Simulation summary

Q: What does r2SCAN+rVV10 give for tetragonal SrSnC [P4/nmm] (lattice fixed to that of SrSnN)?
A: The density of states within about 0.2 eV of the Fermi energy is 0.336 states/eV per atom.

Task: estimate the GLLB-SC result for trigonal Cd6Te5Se [P31m].
Answer: m_e* 0.09 m0

Q: What does PBEsol give for MgCdTe2 [R3m] (-3% uniaxial strain along [0001])?
A: The E_strained − E_unstrained is 4.302 meV per atom and the longitudinal stress in uniaxial tension (+) or compression (−) is -1.305 GPa.

Q: What does r2SCAN give for tetragonal MgAg2GeSe4 [I-4] (-0.8% strain applied along the [100] axis)?
A: The lowest ω_opt(Γ) (< 0 if imaginary) is 20.20 cm⁻¹.

Task: estimate the r2SCAN+D3(BJ) result for monoclinic SnGe2As3 [Cm].
Answer: m_e* 0.11 m0

Q: What does LDA give for trigonal TiMoS3Se [P3m1]?
A: The density of states within about 0.2 eV of the Fermi energy is 0.358 states/eV per atom.

Q: What does HSEsol give for orthorhombic Nb3Al5 [Fmm2]?
A: The density of states within about 0.2 eV of the Fermi energy is 0.511 states/eV per atom.

Task: estimate the HSE06+D3(BJ) result for monoclinic InSbS3 [C2/m] ((100)-plane biaxial strain: +1%).
Answer: calculated band gap E_g 1.65 eV

Task: estimate the optB86b-vdW result for tetragonal PtZnSi4N4 [P42/mcm].
Answer: reciprocal of the direction-averaged inverse hole effective mass 1.903 m0

Task: estimate the LDA result for rhombohedral CsTlBr2 [R-3m].
Answer: calculated band gap E_g 2.81 eV

Q: What does PET-OMAD-S (machine-learned potential) give for monoclinic Tl4Pt2S2TeSe [Cm] (remark: without LO-TO splitting)?
A: The top zone-centre optical mode is 306 cm⁻¹.

Q: What does PBEsol give for trigonal RaCd2Sb2 [P-3m1] (remark: without LO-TO splitting)?
A: The top zone-centre optical mode is 136 cm⁻¹.